NTaV [No. 156], (11-20) surface, 7.5 Å slab by HSE06 -> N(E) within ~0.2 eV of E$_{F}$ 0.387 states/eV per atom
As$_{2}$Ni$_{8}$Sn [No. 2], (0 0 1) surface, 12.0 Å slab by r2SCAN+rVV10 -> N(E) within ~0.2 eV of E$_{F}$ 0.746 states/eV per atom
LaPt2ZnSi [P4/nmm], (100) surface, 8.4 Å film by r2SCAN+SOC -> N(E) within ~0.2 eV of E$_{F}$ 0.581 states/eV per atom
Au$_{2}$LaZn$_{2}$ [No. 139] by r2SCAN -> N(E) within ~0.2 eV of E$_{F}$ 0.553 states/eV per atom
HfN$_{4}$NbZr$_{2}$ [No. 166], (11-20) surface, 8.0 Å slab by HSE06 -> N(E) within ~0.2 eV of E$_{F}$ 0.425 states/eV per atom
CaGa$_{2}$Mg$_{5}$ [No. 71], (0 1 0) surface, 12.6 Å slab by PBEsol (remark: doubtful) -> N(E) within ~0.2 eV of E$_{F}$ 0.433 states/eV per atom
Ir$_{2}$PdSi$_{2}$ [No. 127], (1 0 0) surface, 10.5 Å slab by HSEsol+SOC -> N(E) within ~0.2 eV of E$_{F}$ 0.334 states/eV per atom
B$_{2}$CHoRh$_{2}$ [No. 139] by r2SCAN (remark: not the ground state) -> N(E) within ~0.2 eV of E$_{F}$ 0.900 states/eV per atom, spin polarisation of the electronic states near the Fermi level -65.84 %, largest on-site spin moment 3.859 Bohr magnetons
Ge$_{2}$Pd$_{2}$Y [No. 139], (1 0 0) surface, 4.2 Å slab by optB88-vdW (remark: doubtful) -> N(E) within ~0.2 eV of E$_{F}$ 0.633 states/eV per atom
Au$_{3}$Ge$_{2}$ [No. 2], (1 0 0) surface, 4.9 Å slab by r2SCAN (remark: doubtful) -> N(E) within ~0.2 eV of E$_{F}$ 0.373 states/eV per atom
bcc vanadium, (10-11) surface, 10.2 Å slab by PBEsol -> N(E) within ~0.2 eV of E$_{F}$ 1.618 states/eV per atom
In$_{2}$LaPd [No. 63], (0 0 1) surface, 7.5 Å slab by r2SCAN -> N(E) within ~0.2 eV of E$_{F}$ 0.769 states/eV per atom
Ga$_{2}$Pt$_{2}$Zn [No. 127], (1 0 0) surface, 10.4 Å slab by r2SCAN+SOC -> N(E) within ~0.2 eV of E$_{F}$ 0.431 states/eV per atom
GaGe$_{3}$Ti$_{2}$ [No. 38], (0 1 0) surface, 10.9 Å slab by PBEsol -> N(E) within ~0.2 eV of E$_{F}$ 0.651 states/eV per atom
BiGa$_{3}$ [No. 194] by PBEsol (remark: doubtful) -> N(E) within ~0.2 eV of E$_{F}$ 0.388 states/eV per atom
CuNi$_{2}$Ti [No. 123] by vdW-DF3-opt1 -> N(E) within ~0.2 eV of E$_{F}$ 0.395 states/eV per atom, mean Fermi velocity ⟨v$_{F}$⟩ 4.231 10⁵ m/s